Calculated properties

Calculations on berndtite (tin disulfide) (P-3m1) with r2SCAN+rVV10 yield a bulk modulus B0 of 36 GPa. As measured, SnS2 (P-3m1) has a bulk modulus of 29 GPa (berndtite, single crystal, isothermal, linear P-V fit to 5 GPa, static compression).
With r²SCAN, we obtain for Ni4Al3Ge (Im-3m) a bulk modulus B0 of 179 GPa.
With r²SCAN, we obtain for NiPd2Si6 (P-3m1) a bulk modulus B0 of 145 GPa.
With PBEsol, we obtain for PdGaSn (F-43m) a bulk modulus B0 of 97 GPa.
With r²SCAN, we obtain for MgTaOsIr (F-43m) a bulk modulus B0 of 247 GPa.
Calculations on LiCaB9 (C2/m) with r²SCAN yield a bulk modulus B0 of 145 GPa.
With r2SCAN+rVV10, we obtain for TlBi4V5W4O32 (P1) a bulk modulus B0 of 74 GPa.
Calculations on Hf15N16 (Im-3m) with r2SCAN+rVV10 yield a bulk modulus B0 of 272 GPa.
Calculations on Ba24PaZr2TcO32 (P4/mmm) with r²SCAN yield a bulk modulus B0 of 74 GPa.
With r²SCAN, we obtain for Li2Y14SnSi15 (Pmm2) a bulk modulus B0 of 85 GPa.
Calculations on Zr10MnSb5 (I422) with r²SCAN yield a bulk modulus B0 of 115 GPa.
Calculations on KTl3Cr2V2Cl10F2 (P1) with r²SCAN yield a bulk modulus B0 of 25 GPa.
Calculations on LiMg4CrF12 (P21212) with r²SCAN yield a bulk modulus B0 of 94 GPa.
With r2SCAN+U, we obtain for Ni3Mn3V4O16 (C2) a bulk modulus B0 of 126 GPa.
With r²SCAN, we obtain for Sc4Sn3O12 (P-1) a bulk modulus B0 of 186 GPa.
With r²SCAN, we obtain for Ac4Bi2MgO4 (I4/mmm) a bulk modulus B0 of 72 GPa.
Calculations on BaNiO2 (Cmcm) with r2SCAN+U yield a bulk modulus B0 of 85 GPa.
Calculations on CuIn2Al2F15 (P-1) with r2SCAN+rVV10 yield a bulk modulus B0 of 44 GPa.
Calculations on Sr15Mg16Si16 (I4mm) with r²SCAN yield a bulk modulus B0 of 44 GPa.
Calculations on CaLaScHfO6 (Pc) with r²SCAN yield a bulk modulus B0 of 169 GPa.
With r²SCAN, we obtain for MnAlB (Cmcm) a bulk modulus B0 of 128 GPa.
With r²SCAN, we obtain for LaPtAs (P63/mmc) a bulk modulus B0 of 110 GPa.
Calculations on ZrAu (P4mm) with r²SCAN yield a bulk modulus B0 of 136 GPa.
Calculations on Sc5SiN5 (P4/mmm) with r²SCAN yield a bulk modulus B0 of 199 GPa.
Calculations on YNiIn2 (Cmcm) with r²SCAN yield a bulk modulus B0 of 88 GPa.
With r²SCAN, we obtain for Os3Ir (P63/mmc) a bulk modulus B0 of 414 GPa.
Calculations on CdGa2SiAs4 (I-42m) with r²SCAN yield a bulk modulus B0 of 70 GPa.
With r2SCAN+rVV10, we obtain for Ir2BiSb5 (C2/m) a bulk modulus B0 of 108 GPa.
Calculations on Zn3Ge7P6 (P-4m2) with r²SCAN yield a bulk modulus B0 of 80 GPa.
With r²SCAN, we obtain for Ba2SrTa2O5N2 (I4/mmm) a bulk modulus B0 of 133 GPa.
Calculations on Sc10Mg5B12F3 (P31m) with r²SCAN yield a bulk modulus B0 of 77 GPa.
With r²SCAN, we obtain for Al5V5O20·H2O (P1) a bulk modulus B0 of 14 GPa.